Computed values

aqueous H2O2 oxidation, with HCl participating, of the Si–Ge bond in a cluster mimicking SiGe (SiH2(OH)-GeH3), nonconcerted oxidation, 3 additional explicit H₂O, 1 M preformed etchant complex; ωB97M-V/SMD//B3LYP-D4 (remark: this method missed its lab check; the change with temperature is unreliable; ωB97M-V's barriers for Ge and SiGe are far above those from measured etch rates); effective activation Gibbs energy at 80 °C (maximum rise above the lowest preceding minimum, reactants included) 95.6 kJ mol⁻¹; log₁₀(k_TST/s⁻¹) per bond (80 °C, [preassociated etchant] = 1 M) -1.3